Computed values

[r²SCAN+U] orthorhombic LiCoMnO4 [#74], element: Li: voltage averaged over the extraction of all lithium = 5.10 V
[r²SCAN+U] tetragonal LiNi5O5F [#123]: voltage averaged over the extraction of all lithium = 4.66 V